DFT results

HSE06 run on Ti3GaC [Cmcm], -1.6% uniaxial strain along [001] finished: atomic volume = 14 Å³/atom
r2SCAN run on cubic ordered GaP0.75Sb0.25 [P-43m] finished: calculated minimum direct band gap = 0.731 eV